PBEsol run on Ge₂SnSiO₈ in Immm finished: mean distance from Sn to its 6 nearest neighbours = 2.016 Å
PBEsol run on Pb₃ZrHfSnO₉ in Cm finished: mean distance from Sn to its 6 nearest neighbours = 2.067 Å, mean distance from Hf to its 6 nearest neighbours = 2.081 Å
PBEsol run on Hf₂SnGeO₈ in Immm finished: mean distance from Sn to its 6 nearest neighbours = 2.074 Å
r2SCAN run on HfTiSn2O8 in Imm2 finished: mean distance from Sn to its 6 nearest neighbours = 2.067 Å
r2SCAN run on ZrSnGe₄Si₂O₁₆ in Cm finished: mean distance from Sn to its 6 nearest neighbours = 2.044 Å, mean distance from Zr to its 6 nearest neighbours = 2.058 Å
PBEsol run on VSn₂MoO₈ in Imm2 finished: mean distance from Sn to its 6 nearest neighbours = 2.068 Å
PBEsol run on Sn₂PbCdSeTe₃ in Pmmm finished: mean distance from Sn to its 6 nearest neighbours = 3.082 Å
PBEsol run on ordered SbSn₁.₇₅Ge₀.₂₅ in P2 finished: mean distance from Sn to its 6 nearest neighbours = 3.055 Å, mean distance from Ge to its 6 nearest neighbours = 2.949 Å
r2SCAN run on W₂TiSnS₈ in C2/m finished: mean distance from Sn to its 6 nearest neighbours = 2.632 Å, mean distance from Ti to its 6 nearest neighbours = 2.438 Å
PBEsol run on Hf2TiSnO8 in Immm finished: mean distance from Sn to its 6 nearest neighbours = 2.075 Å
PBEsol run on Sb4Sn3Ge5 in P2 finished: mean distance from Sn to its 6 nearest neighbours = 2.919 Å, mean distance from Ge to its 6 nearest neighbours = 2.922 Å
PBE run on HfSnO4 in C2/m finished: mean distance from Sn to its 6 nearest neighbours = 2.089 Å
r2SCAN run on Sn₂Sb₂SeTe₄ in Cm finished: mean distance from Sn to its 6 nearest neighbours = 3.132 Å
LDA run on MgTiSnO₅ in Cmc2₁ finished: mean distance from Sn to its 6 nearest neighbours = 2.054 Å
PBE run on ordered Sn₀.₇₅Si₀.₂₅O₂ in P2/m finished: mean distance from Sn to its 6 nearest neighbours = 2.074 Å
r2SCAN run on SnGeSi2O8 in Immm finished: mean distance from Sn to its 6 nearest neighbours = 2.005 Å
PBEsol run on SnPb₃SSe₂Te in Pmmm finished: mean distance from Sn to its 6 nearest neighbours = 3.026 Å
PBE run on SnSi2O6 in C2/c finished: mean distance from Sn to its 6 nearest neighbours = 2.093 Å